DFT results

| Formula | Space group | Method | ΔH_mix relative to InAl4Sb5 (Cm) and InAl4P5 (Cm) [meV atom⁻¹] |
|---|---|---|---|
| monoclinic InAl4Sb2P3 | #8 | PBEsol+D3(BJ) | 41.15 |